First-principles data

* interstitial C at the asymmetric 70° grain boundary (10 -6 -4 1)/(8 -6 -2 -9) in hcp Ru, site ranked 39 of 94 from the most stable by a learned potential, 0.99 solute atoms per nm²: r²SCAN (remark: not checked against measurements) segregation energy E_seg, referenced to the lowest-energy site in bulk Ru (negative means segregation is favorable) -0.85 eV